compound & case & functional & remark & result \\
\hline
clean Ru(0001) surface & surface Ru atom (bonded to H and 9 Ru; level with the adsorbate-free surface's top heavy atom; one of 3 alike) beside reacted HI (split into I (on Ru) and H (on Ru)), adsorption density 0.99 nm⁻² & r²SCAN+rVV10 & other products may be lower & Ru–H bond length 1.91 angstrom; shortest Ru-Ru bond distance 2.59 angstrom; longest Ru-Ru bond distance 2.73 angstrom \\
clean (110)-oriented RuAl surface & surface Ru atom (bonded to H, 6 Al and 4 Ru, and to C of the adsorbate; level with the adsorbate-free surface's top heavy atom) beside reacted Sn(NMe2)4 (split into C6H18N3Sn (on Al and Ru) and C2H6N (on Al and Ru)), adsorption density 1.00 nm⁻² & r²SCAN+rVV10 & other products may be lower & Ru–H bond length 1.86 angstrom; shortest Ru-Al bond distance 2.49 angstrom; d$_{max}$(Ru–Al) 2.75 angstrom; shortest Ru-Ru bond distance 2.89 angstrom; longest Ru-Ru bond distance 3.00 angstrom; surface–adsorbate Ru–C bond length 2.59 angstrom \\